First-principles data

orthorhombic Ba2Ag5Ga4 [Fmmm] by r2SCAN => ΔH_f -0.3 eV per atom
rhombohedral BaCaAg4In2 [R-3m] by r2SCAN => ΔH_f -0.3 eV per atom
tetragonal SrInN [P4/nmm] by r2SCAN => ΔH_f -0.6 eV per atom
tetragonal CaRhPdP2 [I-4m2] by r2SCAN => ΔH_f -1.0 eV per atom
monoclinic Li3Ce2ScSe6 [C2/m] by r2SCAN => ΔH_f -1.9 eV per atom
monoclinic VTeSe4 [C2/m] by r2SCAN+rVV10 => ΔH_f -0.4 eV per atom
hexagonal YbRhSn [P-62m] by r2SCAN => ΔH_f -0.8 eV per atom
tetragonal Sr2MgGa4Sn3 [P-4m2] by r2SCAN => ΔH_f -0.3 eV per atom